According to HSE06, an As_Si-F_O pair in low quartz (O2Si) (charge -1, spin 1/2, about C1 symmetry, nucleus: As with 3 O at 1.83 to 2.04 Å, part of the defect and with the most spin) (remark: this charge is never the stable one; the isotropic part lacks core polarization; in a test radical the isotropic part was over 25% off the all-electron value) has an A_iso(⁷⁵As) of 219 MHz and a ⁷⁵As anisotropic hyperfine constant b (A∥ = a + 2b) of 291 MHz.
At the r2SCAN level, an O atom (bonded to 1 In, 1 Ga and 2 Zn; 3.78 Å from the defect) at interstitial H (charge +1; as a hydroxyl; nearest metals Zn at 2.3 Å, Ga at 2.4 Å, In at 2.5 Å, In at 2.8 Å and Zn at 3.0 Å) in amorphous InGaZnO4 (cooled at 3 K/ps) (remark: such values missed their lab check; a learned potential made the glass; includes a lasting rearrangement of the glass) shows a ¹⁷O QCC (C_Q) of -2.56 MHz and a quadrupolar asymmetry of 0.37.
At the r2SCAN level, Ir (Fm-3m) (under uniaxial compression along [110], all other stress components relaxed) shows an Ir–Ir bond length (most elongated bond, 10% compressive strain) of 2.719 angstrom.
According to harmonic transition-state theory on rev-vdW-DF2, cleavage of hydrogen from surface-bound SiH3Cl, with SiH2Cl and H both staying adsorbed, on Mo5Si3(110) terminated by silicon (remark: this method missed its lab check on barriers; the barrier may be too low, as DFT didn't follow the whole path; it probably has a faster way to split) has a decadic logarithm of the forward rate coefficient in s⁻¹ at 200 °C of 12.7, a decadic logarithm of the forward rate coefficient in s⁻¹ at 300 °C of 12.7, a decadic logarithm of the forward rate coefficient in s⁻¹ at 400 °C of 12.7, a log10 of the reverse reaction rate per site in s⁻¹ at unit coverages and 300 °C of 6.4 and a log10 of the reaction probability per gas-surface collision at 300 °C of 0.0.
At the r2SCAN+rVV10//rev-vdW-DF2 level, C6H6* on O-precovered Mo(110), 11.4 O nm⁻² (cell cross-section 1.75 nm^2) (remark: the same calculation in rev-vdW-DF2 missed its lab check on clean surfaces; the layer has a lower arrangement that the search missed) shows a ΔE_ads (negative for stable adsorption) of -1.30 eV.
At the r2SCAN-D4//ωB97X-D3(BJ) level, the gas-phase dissociative electron attachment e⁻ + TeHMe → TeH⁻ + CH3 (remark: not checked against measurements) shows a 0 K thermochemical limit for the reaction of 0.04 eV.
At the PBE0-D3(BJ)//ωB97X-D3(BJ) level, the gas-phase dissociative electron attachment e⁻ + SiClBr2 → SiClBr⁻ + Br (remark: not checked against measurements) shows a 0 K thermochemical limit for the reaction of 0.92 eV.
At the r2SCAN with semicore states level, a Zn atom (bonded to 5 O at 2.01 to 2.33 Å) in amorphous In-Zn-O with In:Zn = 1:2 (sample 1, generated by quenching, no defect introduced) (remark: such values missed their lab check; a learned potential made the glass) shows a C_Q(⁶⁷Zn) of -16.5 MHz.
According to transition-state theory with Eckart tunneling on PW6B95-D3(BJ)//ωB97X-D3(BJ), the gas-phase insertion SiCl(CH3)3 + SiH2 → CH3Si(CH3)2SiH2Cl (remark: the same calculation in ωB97M-V missed its lab check on rates; overstated, as the saddle lies below the reactants; may be far slower at low pressure) has a log10(k∞/cm³ molecule⁻¹ s⁻¹) at 100 °C of -11.7, a log10(k∞/cm³ molecule⁻¹ s⁻¹) at 200 °C of -12.2, a log10(k∞/cm³ molecule⁻¹ s⁻¹) at 300 °C of -12.5 and a log10(k∞/cm³ molecule⁻¹ s⁻¹) at 400 °C of -12.7.
At the r2SCAN+rVV10 level, the reaction Si-O + HF → Si-F + H-O of one molecule with one Si-O bond in amorphous Si36F8O68 representing fluorosilicate glass (SiOF) with 7 at.% F (at one 1.63 Å bond picked for a low product, with the attacked Si bonded to 4 O, and the leaving O to 2 Si at an angle of 123° to the bond, with the molecule beside it, before it reacts) (remark: the glass is a bond-switching model) shows a distance of the departing oxygen atom from the attacked silicon atom of 1.63 angstrom, an internuclear distance r between the attacked silicon and the fluorine of the attacking molecule of 3.18 angstrom, a r(F_mol···H_transferred) of 0.95 angstrom and a distance between the leaving O and the transferred H of 3.44 angstrom.
According to one-shot HSE06 on r2SCAN+rVV10 orbitals and geometries, a free-standing (101) slab of polar orthorhombic (Pca21) ZrO2 with 8 cation layers (polar axis [001], NH3-covered surfaces (1 NH3/37 Å² each)) (remark: not checked against measurements; includes the effect of the field from its faces' net charge; it may have no barrier to the lower form; only metastable) has a surface excess energy per unit area relative to the parent crystal and gaseous NH3 at 0 K, averaged over both sides of 1.170 J/m², an energy above the monoclinic bulk (space group P21/c), with NH3 referenced to the free molecule at 0 K of 400.9 meV per cation and a mean NH3 uptake energy per molecule, relative to the adsorbate-free film (negative if downhill) of -1.412 eV.
At the PBE0-D3(BJ) level, gaseous AgCl(NCMe) (NCMe: acetonitrile) shows an Ag-Cl bond length (central atom to ligand) of 2.270 angstrom, an Ag-N bond length (central atom to ligand) of 2.071 angstrom, an IAO charge on the central Ag of 0.56 e and a QTAIM atomic charge q(Ag) at the central atom of 0.54 e.
According to r2SCAN+rVV10, H2O2 adsorbed on hydroxylated monoclinic HfO2(-111), with 2.3 terminal OH, 2.3 bridging OH and 2.3 H2O per nm² (non-dissociative adsorption, θ = 0.76 nm⁻²) has a shortest O-Hf bond length between adsorbate and surface of 2.30 angstrom, a shortest H···acceptor distance in an O-H···O hydrogen bond from the adsorbate of 1.50 angstrom, a largest change in O-H bond length on adsorption of 0.075 angstrom and a maximum change in O–O bond length upon adsorption of 0.005 angstrom.
At the PBEsol + Boltzmann transport level, AlLi2Rh (F-43m) (remark: the same calculation in r2SCAN missed its lab check) shows a phonon-limited electron mean free path at 295 K, calculated as ρλ divided by the phonon-limited resistivity of 13.5 nm and a current-weighted average mean free path of electrons at 295 K of 14.0 nm.
At the PBEsol+SOC + Landauer transport level, the interface joining the (111) face of fcc iridium to the (110) face of CsCl-type RuSi (layers bottom-up, 13:7 surface cells, max. strain 1%, close-packed directions parallel) (remark: the same calculation in r2SCAN missed its lab check on sharp joins of pure metals; an idealized interface) shows an AR of 3.21 fΩ m², an average probability that an electron coming from the lower Ir is reflected of 88.4 %, a mean R for electrons entering the interface from the upper RuSi of 46.7 % and a Landauer conductance per unit area of 0.2104 ×10¹⁵ S/m².
According to RPBE on rescaled r2SCAN geometries, an isolated [2-1-10] nanowire with a diameter of 0.95 nm, made of MoP (P-6m2) (16 atoms/cell, cell formula Mo8P8) has a density of states at the Fermi level of 0.734 states/(eV atom).
At the HSE06 + Boltzmann transport with a constant relaxation time level, InPdSr (Pnma) (crystal structure from r2SCAN, cell edges b, a, c in order of increasing length) (remark: the same calculation in r2SCAN missed its lab check on Hall coefficients for a constant mean free path; so anisotropic that a polycrystal's value can lie far from the mean) shows an initial slope dρ_H/dB of the ordinary Hall resistivity for B ∥ a at 295 K (negative if electron-like) of 3.07 ×10⁻¹⁰ m³/C, an ordinary low-field Hall coefficient RH for B ∥ b at 295 K (negative for electrons) of -0.998 ×10⁻¹⁰ m³/C, a low-field ordinary Hall coeff. (295 K, B ∥ c, n-type negative) of 2.12 ×10⁻¹⁰ m³/C and an orientationally averaged weak-field ordinary Hall coefficient at 295 K of 1.40 ×10⁻¹⁰ m³/C.
According to RPBE on r2SCAN+rVV10 geometries, single Mn atom on free-standing ML 1H-WS2 with an in-plane S divacancy, both vacancies in the top face at adjacent sites (remark: not checked against measurements; assumes that the spin changes freely) has an energy barrier for penetration through the sheet from above, measured from the landing site of 3.83 eV and an energy barrier for penetration through the sheet from below, measured from the landing site of 1.93 eV.
According to rev-vdW-DF2, CHNC adsorbed on Ni(111) (remark: this method missed its lab check) has an E_form (ref. CH4(g), NH3(g), H2(g)) of 3.82 eV.
According to rev-vdW-DF2, the elementary step AlH(CH3)2Cl* → Al(CH3)2Cl* + H* at the Al/Ir-terminated (110) surface of IrAl (remark: this method puts whole depositions too far uphill; a bond is so stretched that an adsorbate may be little more than its pieces) has an energy change of the surface reaction, each species adsorbed on its own of -0.08 eV.
According to RPBE//rev-vdW-DF2, the reaction Ru(C6H6)(chd)(g) + 3 [Al(N(CH3)2)3]2(g) → RuAl6(s) + chd(g) + C6H6(g) + 17/2 HN(CH3)2(g) + 19/2 CH3NCH2(g) + 1/2 H2(g) (chd: 1,3-cyclohexadiene) (remark: this method missed its lab check, putting depositions too far uphill) has an electronic contribution to the reaction energy of 10.69 eV, a ΔrG at 200 °C, pi = 1 bar for every gas of -3.90 eV, a ΔrG at 300 °C, pi = 1 bar for every gas of -6.68 eV and a ΔrG at 400 °C, pi = 1 bar for every gas of -9.44 eV.
According to RPBE//r2SCAN+rVV10, the etch step *ReF3 + *F → ReF4(g) (the Re is an adatom, and takes F from the terrace) on Re(0001) + 3.8 F nm⁻² (terrace) (1.05 nm^2 surface supercell) (remark: not checked against measurements; the open-shell product is less sure; the path was followed in a higher electronic state) has a desorption energy of the gaseous reaction product of 2.35 eV.
At the r2SCAN on r2SCAN+rVV10 geometries level, a surface Ru atom (bonded to 9 Ru, and to Si of the adsorbate; 1.2 Å below the adsorbate-free surface's top heavy atom) beside reacted SiCl4 (split into Cl2Si (on O and Ru) and 2 × Cl (on Ru)) on Ru(0001) slab with an ordered (2×2) overlayer of O adatoms in threefold hcp positions (¼ monolayer) (θ = 0.99 nm⁻²) (remark: other products may be lower) shows a Bader effective charge of ruthenium in the ground state of -0.30 e and a Q_Bader of Ru (final state, incl. core-hole charge) of -0.60 e.
According to RPBE//rev-vdW-DF2, the reaction CH2C* → CHC* + H* on N/Ti-terminated TiN(100) has an intrinsic activation energy of the surface step, from the adsorbed reactant of 1.40 eV.